First-principles data

[transition-state theory with Eckart tunneling on PBE0-D3(BJ)//ωB97X-D3(BJ)] RuF₅ + SiCl₄ → RuClF₄ + SiCl₃F (gas-phase ligand exchange) (remark: not checked against measurements; overstated, as the saddle lies below the reactants): log10 of the rate constant in cm³ molecule⁻¹ s⁻¹ (100 °C, high-pressure limit) = -11.5, log10 of the rate constant in cm³ molecule⁻¹ s⁻¹ (200 °C, high-pressure limit) = -12.2, log10 of the rate constant in cm³ molecule⁻¹ s⁻¹ (300 °C, high-pressure limit) = -12.7, log10 of the rate constant in cm³ molecule⁻¹ s⁻¹ (400 °C, high-pressure limit) = -13.0
[harmonic transition-state theory on optB88-vdW//rev-vdW-DF2] reaction Sc(MeCp)3* + H* → Sc(MeCp)2* + MeCpH* on Al/Sc-terminated Al3Sc(111) precovered with 6.9 H per nm², 2.03 nm² cell, MeCpH: 1-methylcyclopentadiene (remark: the same calculation in rev-vdW-DF2 missed its lab check on clean surfaces' barriers; the surface itself rearranges; the layer rearranges into a higher form than its reference, and a lower one may exist; the search may have missed a lower arrangement of the layer; the path may rise further; the barrier may be too low, as DFT didn't follow the whole path; only an estimate, as no saddle converged; may be too fast, as any rise to the separated fragments isn't counted): log10 of the forward rate constant in s⁻¹ (200 °C, per site at unit coverages) = -2.4, log10 of the forward rate constant in s⁻¹ (300 °C, per site at unit coverages) = 0.5, log10 of the forward rate constant in s⁻¹ (400 °C, per site at unit coverages) = 2.5
[rev-vdW-DF2] the reaction SiCl(CH3)3* → SiCl(CH3)2* + CH3* on W(110) (remark: not checked against measurements): reaction energy (each species adsorbed separately) = -1.29 eV
[HSE06 on r2SCAN geometries] amorphous indium zinc oxide with an atomic In:Zn ratio of 5:1, In atom (with a share of the trapped electrons; neighbours O at 2.06, 2.21, 2.22 and 2.24 Å; nearest metal In at 3.01 Å; 1.94 Å from the defect) at an O vacancy (charge 0; the missing O was bonded to 3 In; nearest metals In at 1.8 Å, In at 1.9 Å, In at 2.4 Å, Zn at 3.0 Å and In at 3.8 Å) (remark: such values missed their lab check, which had only other elements; a learned potential made the glass): quadrupole coupling C_Q of ¹¹⁵In = -147 MHz, field-gradient asymmetry η = 0.69